DFT results

perovskite BaTiO3:Sr,Zr (4 Sr_Ba + 4 Zr_Ti per 8 f.u.), space group P1, single quasi-random configuration, relaxed stress-free cell by PBEsol (remark: not checked against measurements) -> frequency of the lowest optical mode at Γ in the 40-atom cell without LO-TO splitting 58 1/cm, highest long-wavelength optical phonon frequency (40-atom cell, no longitudinal-transverse splitting) 813 1/cm
Ruddlesden-Popper Sr4Hf3O10, (001) film at 0% biaxial strain, space group P21/c by PBEsol (remark: not checked against measurements; the Ruddlesden-Popper cell can't hold tilts that may lower it) -> frequency of the lowest optical mode at Γ in the 34-atom cell without LO-TO splitting 58 1/cm, highest long-wavelength optical phonon frequency (34-atom cell, no longitudinal-transverse splitting) 805 1/cm